crystal, symmetry, case, theory, remark, result
Pd3Sr2(0001), P63/mmc, -, RPBE, -, adsorption energy of N by RPBE 0.93 eV
Ge4Tm2V3(100), P21/c, -, RPBE, -, adsorption energy of N by RPBE -0.96 eV
Sc5SiTe5(010), C2/m, -, RPBE, -, adsorption energy of N by RPBE -0.54 eV
FeMn2Si(110), F-43m, slab: large, RPBE, -, adsorption energy of N by RPBE -1.21 eV; adsorption energy of O by RPBE -1.00 eV; adsorption energy of N less that of O by RPBE -0.201 eV
Cu2Ti(001), Cmcm, -, RPBE, -, adsorption energy of N by RPBE -1.00 eV
HoPt7, Fm-3m, (111) surface, RPBE, -, adsorption energy of N by RPBE 0.74 eV
Ni3Np2P4(103), P-4m2, -, RPBE, -, adsorption energy of N by RPBE -0.67 eV
AsCoSn(100), P21/c, -, RPBE, -, adsorption energy of N by RPBE 1.40 eV
CoOPY(102), P4/nmm, -, RPBE, -, adsorption energy of N by RPBE 0.08 eV
GeMoZr(210), Pnma, -, RPBE, -, adsorption energy of N by RPBE -1.65 eV
C5Ti8(01-12), R-3m, -, RPBE, -, adsorption energy of N by RPBE -3.49 eV
AlMgSi, Pnma, -, RPBE, −0.63 eV and −0.37 eV on other faces, adsorption energy of N by RPBE -0.91 eV
Ag2AlSr2(100), Immm, -, RPBE, -, adsorption energy of N by RPBE -0.24 eV
Ge6Ru7Zr4(111), Im-3m, -, RPBE, -, adsorption energy of N by RPBE -0.63 eV
CoNi5Y2(0001), R3m, -, RPBE, -, adsorption energy of N by RPBE -0.71 eV
C6Hf5Ta, C2/m, -, RPBE, +0.25 eV on another face, adsorption energy of N by RPBE 0.01 eV